Simulation summary

We ran HSE on a neutral N vacancy (site 6 of 8) in Zn3In2Ge3N8 [Pm] (32-atom cell) and found that its computed E_LUMO − E_HOMO is 0.000 eV.